Computed values

Ir7 La3 Pt2 (No. 12), Hf at the La position (16-fold site), 1 out of 9 by optB88-vdW (remark: doubtful: it includes the strain energy of another functional's geometry) -> substitution energy -0.1 eV
C7 Hf5 Ti2 (No. 12), Si at the C position (site 2 of 4), 1 out of 21 by r2SCAN+SOC (remark: doubtful: it includes the strain energy of another functional's geometry) -> substitution energy 3.6 eV
Ca2MgZn4Al3 (C222), Ni substituting for Al (5-fold site), 1 in 9 by LDA (remark: doubtful: it includes the strain energy of another functional's geometry) -> substitution energy 0.6 eV
W5Si3 (pentatungsten trisilicide) (No. 15), Zr at the W position (15-fold site), 1 out of 20 by PBEsol -> substitution energy -1.2 eV
Br5 Ca4 P1 (No. 12), Ge at the P position, 1 out of 4 by SevenNet-0 (machine-learned potential) -> substitution energy 2.1 eV
CaScNi2Al4 (Amm2), Y substituting for Ca, 1 in 4 by PET-OMat-S (machine-learned potential) -> substitution energy -0.8 eV
B4 Co4 Fe3 Ni1 (No. 35), Ag at the Fe position (next to 4 B, 8 Co, 1 Fe and 2 Ni), 1 out of 9 by r2SCAN+rVV10 (remark: doubtful: it includes the strain energy of another functional's geometry) -> substitution energy 2.7 eV
Ag2 Mg1 S1 Se3 Si1 (No. 8), Br at the Se position (site 1 of 2), 1 out of 12 by r2SCAN+D3(BJ)-ATM (remark: doubtful: it includes the strain energy of another functional's geometry) -> substitution energy 0.6 eV
Mg1 Sn2 (No. 155), Mn at the Mg position, 1 out of 8 by PBEsol -> substitution energy 1.3 eV
Al3 Cu2 (No. 164), Zr at the Cu position, 1 out of 18 by HSE06 -> substitution energy 1.4 eV
Si2 Ta2 Ti1 (No. 127), Al at the Si position, 1 out of 12 by r2SCAN -> substitution energy 0.9 eV
chalcopyrite copper indium diselenide (No. 122), Li at the In position, 1 out of 10 by SevenNet-0 (machine-learned potential) -> substitution energy -0.6 eV
Yb1 Zn11 (No. 141), Cd at the Zn position (site 1 of 3), 1 out of 22 by r2SCAN -> substitution energy 0.1 eV
Ag2 Au1 (No. 70), Cd at the Ag position (next to 8 Ag and 4 Au), 1 out of 16 by r2SCAN+SOC (remark: doubtful: it includes the strain energy of another functional's geometry) -> substitution energy -0.3 eV
InAlP2 (Pm), Cd substituting for In (site 3 of 3), 1 in 6 by r2SCAN+rVV10 -> substitution energy 1.3 eV
Bi2 Hf3 V1 Zr3 (No. 157), Ta at the Zr position, 1 out of 9 by HSE06 -> substitution energy 1.3 eV
NiAs-type aluminum arsenide, Cl at the As position, 1 out of 18 by PBEsol -> substitution energy -1.0 eV
NbCo4Ni (F-43m), Hf substituting for Nb, 1 in 4 by HSE06 (remark: doubtful: it includes the strain energy of another functional's geometry) -> substitution energy -1.1 eV
In2Te5 (P1), C substituting for In (site 2 of 2), 1 in 8 by r2SCAN+rVV10 (remark: doubtful: it includes the strain energy of another functional's geometry) -> substitution energy 5.1 eV
Pd1 Si3 Sr1 (No. 107), As at the Si position (5-fold site), 1 out of 27 by PBEsol -> substitution energy -0.2 eV
HfGe2 (hafnium digermanide) (No. 153), Ta at the Hf position, 1 out of 9 by r2SCAN -> substitution energy 0.6 eV
Ca2 Ir1 Ni1 O6 (No. 12), Pt at the Ir position, 1 out of 4 by r2SCAN+rVV10 (remark: doubtful: it includes the strain energy of another functional's geometry) -> substitution energy 1.7 eV
LaYSbBi (R3m), Se substituting for Sb, 1 in 7 by r2SCAN (remark: doubtful) -> substitution energy -1.5 eV
PbSe2 (I4/mcm), Cl substituting for Se, 1 in 16 by r2SCAN+SOC -> substitution energy -0.4 eV